Calculated properties

Formula  Space group  System  Method  Result
TlTbSe₂  #166  p-type carriers  HSE06  Seebeck coefficient α for a doping density of 1e+18/cm³ at room temperature 329 uV/K; Seebeck coefficient α for a doping density of 1e+19/cm³ at room temperature 148 uV/K; Seebeck coefficient α for a doping density of 1e+20/cm³ at room temperature 42 uV/K
Sb₂SeS₂  #62  free carriers (electrons)  HSE06+SOC  Seebeck coefficient α for a doping density of 1e+18/cm³ at room temperature -501 uV/K; Seebeck coefficient α for a doping density of 1e+19/cm³ at room temperature -310 uV/K; Seebeck coefficient α for a doping density of 1e+20/cm³ at room temperature -163 uV/K; Seebeck coefficient α for a doping density of 1e+21/cm³ at room temperature -43 uV/K
spinel HgAl₂Se₄  -  p-type carriers  HSE06+SOC  Seebeck coefficient α for a doping density of 1e+18/cm³ at room temperature 583 uV/K; Seebeck coefficient α for a doping density of 1e+19/cm³ at room temperature 387 uV/K; Seebeck coefficient α for a doping density of 1e+20/cm³ at room temperature 210 uV/K; Seebeck coefficient α for a doping density of 1e+21/cm³ at room temperature 75 uV/K
Ca₂W₃O₈  #8  p-type carriers  HSE06+SOC  Seebeck coefficient α for a doping density of 1e+18/cm³ at room temperature 710 uV/K; Seebeck coefficient α for a doping density of 1e+19/cm³ at room temperature 512 uV/K; Seebeck coefficient α for a doping density of 1e+20/cm³ at room temperature 313 uV/K; Seebeck coefficient α for a doping density of 1e+21/cm³ at room temperature 114 uV/K